According to DFT (r2SCAN), Fe4CoGa (space group #8) (remark: doubtful: the cell and its end members may not have kept one structure) has an excess enthalpy over a mechanical mixture of C2/m Co5Ga and C2/m Fe5Ga of -60.86 meV atom⁻¹.